Computed values

gas-phase dissociative ionization e⁻ + MoCl(PMe3)2 → Mo(PMe3)2 + Cl⁺ + 2 e⁻; B2GP-PLYP-D3(BJ)//ωB97X-D3(BJ) (remark: not checked against measurements); thermochemical reaction threshold ΔE(0 K) 17.94 eV
gas-phase dissociative electron attachment e⁻ + SiF3(dmae) → SiF3 + dmae⁻, dmae: 2-dimethylaminoethoxo; PBE0-D3(BJ)//ωB97X-D3(BJ) (remark: not checked against measurements); thermochemical reaction threshold ΔE(0 K) 3.66 eV
the gas-phase dissociative ionization e⁻ + GeHF2 → GeHF + F⁺ + 2 e⁻; PBE0-D3(BJ)//ωB97X-D3(BJ) (remark: not checked against measurements); thermochemical reaction threshold ΔE(0 K) 21.26 eV
gas-phase ion-pair formation e⁻ + GeMeI → GeI⁺ + CH3⁻ + e⁻; B2GP-PLYP-D3(BJ)//ωB97X-D3(BJ) (remark: not checked against measurements); thermochemical reaction threshold ΔE(0 K) 9.77 eV
ionizing collision of an electron with a free SnBr3 molecule producing SnBr2 + Br⁺ + 2e; r2SCAN-D4//ωB97X-D3(BJ) (remark: not checked against measurements); thermochemical reaction threshold ΔE(0 K) 13.45 eV
gas-phase dissociative electron attachment e⁻ + MoO(NMe2) → MoO⁻ + NMe2; ωB97M-V//ωB97X-D3(BJ) (remark: not checked against measurements; a ground state's spin is unsure); thermochemical reaction threshold ΔE(0 K) 2.38 eV
gas-phase dissociative electron attachment e⁻ + Al(acac)2 → Al(acac) + acac⁻, acac: acetylacetonato; PBE0-D3(BJ)//ωB97X-D3(BJ) (remark: not checked against measurements); thermochemical reaction threshold ΔE(0 K) 2.09 eV
gas-phase dissociative ionization e⁻ + BCl3(py) → BCl3 + pyridine⁺ + 2 e⁻, py: pyridine; r2SCAN-D4//ωB97X-D3(BJ) (remark: not checked against measurements); thermochemical reaction threshold ΔE(0 K) 9.92 eV